Li₃Bi₂B₃O₉ (space group #14); r²SCANh; theoretical least direct gap: 4.72 eV; theoretical band gap with spin-orbit coupling: 4.01 eV; density: 5.55 g/cm³; energy above competing phases: 41 meV/atom
PbHfS3 (space group Pnma), temperature: 300, carriers: electrons, doping: 19; r²SCAN; mobility of electrons at 300 K by AMSET along the second-best axis: 22 cm²/(V s); share of polar phonons in the pure crystal's scattering of electrons at 300 K: 97 %; rate at which polar phonons scatter electrons in the pure crystal at 300 K: 128.9 per ps; mobility with 10¹⁹ electrons per cm³ at 300 K by AMSET: 17 cm²/(V s); conductivity with 10¹⁹ electrons per cm³ at 300 K by AMSET: 28 S/cm; peak power factor with electrons at 300 K by AMSET along the best axis: 9.8 μW/(cm K²)
GeVO₄ (space group #141); r²SCAN (remark: the magnetic order is undecided); largest atomic moment: 0.89 μB; magnetisation: 0.19 T; lead of parallel spins over the best other order: 0.0 meV per magnetic atom
PbVO3 (space group P4mm), (001) surface; r²SCAN (remark: may be polar); surface energy: 0.66 J/m²